bare bixbyite In2O3(111), surface In atom (bonded to 5 O, and to N of the adsorbate; 1.2 Å below the adsorbate-free surface's top heavy atom) beside intact adsorbed pyridine, coverage 0.56 per nm² / HSE06 ΔSCF on r2SCAN+rVV10 geometries / XPS chemical shift of In 3d5/2 from the substrate component 0.23 eV